crystal, space group, theory, result
Ba₂TmNbO₆, Fm3̄m, r²SCAN, "electrons per atom (filled shells, O 2p) 5.1; band centre from the valence band top (filled shells, O 2p) -1.69 eV"
CsRbCdCl₄, I4mm, r2SCAN+rVV10, "electrons per atom (filled shells, Cl 3p) 5.7; band centre from the valence band top (filled shells, Cl 3p) -1.06 eV"